DFT results

Task: estimate the SevenNet-0 (machine-learned potential) result for Cd₃ZnS₂Te₂ [P3m1, No. 156] (remark: without LO-TO splitting).
Answer: highest optical phonon frequency at Γ 256 cm^-1

Task: estimate the r2SCAN+D4 result for C₁₆H₂₈CuN₂O₂ [C2/c, No. 15] (under biaxial strain of -2.25% in the (100) plane) (remark: doubtful).
Answer: direction-averaged hole mass mh (harmonic mean) 6.332 m₀

Task: estimate the r²SCAN result for Ru2CoAl4 [P4/mmm].
Answer: bulk modulus 172 GPa

Task: estimate the HSE06 result for chalcopyrite LiGaSe₂.
Answer: average electron effective mass 0.26 m₀

Task: estimate the PBEsol+D3 result for C₃BrN [P2₁/m, No. 11] (at p = 8 GPa).
Answer: cell volume per atom 13.0 Å³ per atom

Experiment gives MnF3 (monoclinic, C2/c) an ordered moment of 4 μB (for Mn, 4.2 K).
Task: estimate the vdW-DF-cx+U result for MnF₃ [C2/c, No. 15] (FM configuration) (remark: doubtful: it relaxed to a cell whose proportions differ from the given one's by over 8%).
Answer: max. atomic spin moment ms 3.904 μB

Task: estimate the PBEsol result for Ba₄NiP [P2/m, No. 10] (lattice fixed to that of Ba₄PtP).
Answer: DOS within ~0.2 eV of EF 0.698 states/eV per atom

Task: estimate the MACE-MPA-0 (machine-learned potential) result for Ba₈LaYS₁₀ [P4, No. 75].
Answer: elastic constant C44 18.87 GPa, Hill-averaged Poisson ratio 0.250, longitudinal sound velocity vl (polycrystalline) 4.110 km/s, aggregate shear-wave velocity VS 2.373 km/s and elastic Debye temperature θD 248.7 K

Q: What does HSE06 give for Hf4Zr2CoBi2 [Amm2]?
A: The formation enthalpy is -0.33 eV per atom.

Task: estimate the HSE06 result for YCrO3 [Pnma] (+1.6% uniaxial strain along [100], other dimensions held) (remark: not the ground state).
Answer: net magnetization 0.60 μB/atom

Q: What does PBE+U give for NaYV₃O₈ [P3m1, No. 156]?
A: The calculated band gap on the k-point mesh, which may exceed the true gap (0 if below 0.1 eV) is 1.38 eV.

Q: What does evGW@r2SCAN give for Cs₂Li₂HfS₄ [C222, No. 21]?
A: The calculated smallest direct gap is 6.118 eV.